| formula | space group | functional | net moment [μB/atom] |
|---|---|---|---|
| Y₇Cu₃Te₁₂ | P1 | r²SCAN+rVV10 | 0.00 |